Simulation summary

Compound, System, Method, Shortest bond from adsorbate Ir to surface Ir [angstrom], d_Ir–F of the adsorbed species [angstrom]
IrF on Ir(111) with 7.8 preadsorbed O atoms per nm², 1.03 nm² surface supercell, rev-vdW-DF2, 2.52, 1.88